Calculations on a neutral vacant lanthanum site in LaPd₅ in P6/mmm (palladium-rich, 36 atoms/cell) with rev-vdW-DF2 (remark: doubtful: it includes the strain energy of another functional's geometry) yield a defect formation energy of 2.65 eV.

With DFT (r2SCAN), we obtain for a neutral vacant indium site in ordered Ga₀.₅In₀.₅N in P3m1 (supercell size: 36 atoms, reference: pure elements) a defect formation energy of 6.07 eV.

With DFT (PBE), we obtain for a neutral vacant carbon site in tantalum monocarbide in I4/mmm (in-plane strain: -1.6% biaxial, plane: (001), cell size: 32 atoms, μ_C at the C-rich limit) a defect formation energy of 0.46 eV.

Calculations on a neutral As-on-P antisite in Al3PAs2 in P3m1 (24-atom cell, from the pure elements) with AM05 (remark: doubtful: it includes the strain energy of another functional's geometry) yield a defect formation energy of 0.18 eV.

With DFT (r2SCAN), we obtain for a neutral vacant tellurium site (next to 5 Pb and 1 Sn) in PbSnTe₂ in P4/nmm (supercell size: 32 atoms, reference: pure elements) (remark: doubtful: it includes the strain energy of another functional's geometry) a defect formation energy of 2.05 eV.

Calculations on a neutral interstitial fluorine atom in ordered Ge₀.₇₅Si₀.₂₅O₂ in P2 (supercell size: 24 atoms, reference: pure elements) with DFT (PBE) yield a defect formation energy of 3.77 eV.

With DFT (PBE), we obtain for a neutral vacant aluminum site in AlGa₂Sb₃ in P3m1 (supercell size: 24 atoms, reference: pure elements) a defect formation energy of 2.03 eV.

Calculations on a neutral vacant silver site in Ag₂Cl₆Re in R3̄ (supercell size: 36 atoms, reference: pure elements) with rev-vdW-DF2 yield a defect formation energy of 0.35 eV.

With DFT (PBE), we obtain for a neutral vacant oxygen site in α-cristobalite silicon dioxide in P4₃2₁2 (silicon-rich, 24 atoms/cell) (remark: doubtful: it includes the strain energy of another functional's geometry) a defect formation energy of 0.86 eV.

With DFT (PBE), we obtain for a neutral zinc interstitial in ordered Mg₀.₅Zn₀.₅Se in P3m1 (supercell size: 36 atoms, reference: pure elements) (remark: doubtful: it includes the strain energy of another functional's geometry) a defect formation energy of 2.45 eV.

Calculations on a neutral vacant nitrogen site in C₂Hf₃N in Immm (supercell size: 30 atoms, reference: pure elements) with rev-vdW-DF2 (remark: doubtful: it includes the strain energy of another functional's geometry) yield a defect formation energy of 4.00 eV.

With DFT (PBE), we obtain for a neutral vacant gallium site in AlGaN₃Sc in P3m1 (supercell size: 24 atoms, reference: pure elements) a defect formation energy of 5.28 eV.

With WC, we obtain for a neutral vacant oxygen site in scheelite lanthanum orthoniobate (supercell size: 24 atoms, reference: pure elements) a defect formation energy of 6.27 eV.

Calculations on a neutral Ti-on-Si antisite in Ti3Co3GeSi2 in P31m (27-atom cell, from the pure elements) with DFT (PBE) yield a defect formation energy of 2.68 eV.

Calculations on a neutral vacant oxygen site in manganese monoxide in R3̄m (manganese-rich, 28 atoms/cell) with DFT-LDA (remark: doubtful: it includes the strain energy of another functional's geometry) yield a defect formation energy of 2.18 eV.

Calculations on a neutral arsenic antisite on the phosphorus site (site 2 of 3) in AsGa₆P₅ in Pmm2 (supercell size: 24 atoms, reference: pure elements) with PBEsol+D3 (remark: doubtful: it includes the strain energy of another functional's geometry) yield a defect formation energy of 0.11 eV.

With DFT (PBE), we obtain for a neutral vacant selenium site (site 3 of 6) in HfSe₃TaTe in Pm (supercell size: 24 atoms, reference: pure elements) (remark: doubtful: it includes the strain energy of another functional's geometry) a defect formation energy of 2.91 eV.

With SCAN, we obtain for a neutral Cd vacancy (next to 3 S and 1 Se) in CdZnSSe in P3m1 (32-atom cell, from the pure elements) (remark: doubtful: it includes the strain energy of another functional's geometry) a defect formation energy of 4.01 eV.

With MACE-MPA-0 (machine-learned potential), we obtain for a neutral tellurium antisite on the indium site in chalcopyrite lithium indium ditelluride in I4̄2d (supercell size: 32 atoms, reference: pure elements) a defect formation energy of 1.89 eV.

Calculations on a neutral vacant oxygen site (site 8 of 10) in ordered Ta₁.₅Nb₀.₅O₅ in Pm (supercell size: 28 atoms, reference: pure elements) with DFT (PBE) yield a defect formation energy of 5.75 eV.

With PET-OMat-S (machine-learned potential), we obtain for a neutral niobium antisite on the yttrium site in C₂NbY in R3̄m (supercell size: 28 atoms, reference: pure elements) a defect formation energy of -0.13 eV.

With DFT (PBEsol), we obtain for a neutral antimony antisite on the arsenic site in ordered AlAs₀.₅Sb₀.₅ in P4̄m2 (supercell size: 32 atoms, reference: pure elements) a defect formation energy of 0.57 eV.

With GFN1-xTB (tight binding), we obtain for a neutral lattice vacancy in platinum (supercell size: 27 atoms, reference: pure elements) a defect formation energy of -0.31 eV. Experimentally, Pt (Fm-3m) has a vacancy formation energy of 1.5 eV (approximate).

Calculations on a neutral vacant gallium site (9-fold site) in Ga₅Pd in I4/mcm (palladium-rich, 24 atoms/cell) with PET-OMAD-S (machine-learned potential) yield a defect formation energy of 0.27 eV.